Simulation summary

We ran HSE06 on In2SnS in I-42d and found that its calculated band gap is 0.18 eV.